DFT results

- PtBe5 (F-43m): HSE06 with spin–orbit coupling intrinsic thermopower at 300 K 223 μV K⁻¹, intrinsic thermopower at 600 K 172 μV K⁻¹, intrinsic thermopower at 900 K 127 μV K⁻¹
- IrBi2 (P2_1/c): HSE06 with spin–orbit coupling intrinsic S at T = 300 K along the principal axis with the smallest σ 35 μV K⁻¹, intrinsic S at T = 600 K along the principal axis with the smallest σ 34 μV K⁻¹, intrinsic S at T = 900 K along the principal axis with the smallest σ 10 μV K⁻¹
- Ag2CdSnSe3S (Cm): HSE06 with spin–orbit coupling intrinsic thermopower at 600 K -458 μV K⁻¹, intrinsic thermopower at 900 K -310 μV K⁻¹
- Sn2Te5 (C2/m): r2SCAN with spin–orbit coupling (remark: The undoped crystal's own electrons and holes change the coefficient by 10 μV/K or more up to 10¹⁸ per cm³ at 300 K, up to 10¹⁹ at 600 K and up to 10¹⁹ at 900 K, and the second set's often at heavier doping and lower temperature too. Those values hang on the gap, and on giving electrons and holes the same relaxation time. r2SCAN usually makes a gap too narrow. HSE06 gives these bands a gap of 0.32 eV) intrinsic S at T = 300 K along the principal axis with the smallest σ -42 μV K⁻¹, intrinsic S at T = 600 K along the principal axis with the smallest σ -37 μV K⁻¹, intrinsic S at T = 900 K along the principal axis with the smallest σ -42 μV K⁻¹